Computed values

At the r2SCAN+rVV10 level, the reaction O-SiMe3* + WF6 → O-WF5* + SiMe3F (inhibitor's displacement; following O-H* + SiMe3(NMe2) → O-SiMe3* + HNMe2; the grafted Si is bonded to one O of the surface) on α-cristobalite SiO2(101) with 4.9 single silanols per nm² (1.63 nm² cell) shows a length of the new W-O bond in the product of 1.83 Å.
At the r2SCAN level, interstitial O in a-InGaZnO4 at a reduced density of 5.24 g/cm³ (site whose relaxed q = 0 state is a peroxy group, bonds in Å: first O to Zn 2.11 and In 2.21, second O to Ga 1.90 and In 2.25) (remark: a learned potential made the glass; not checked against measurements, and a related check on crystals missed; a single hole may be bound too weakly; one site in one model) shows a transition level below conduction band (0/-1) of 0.78 eV, a transition level below conduction band (-1/-2) of 0.92 eV, a transition level above valence band (0/-1) of 0.46 eV and a transition level above valence band (-1/-2) of 0.33 eV.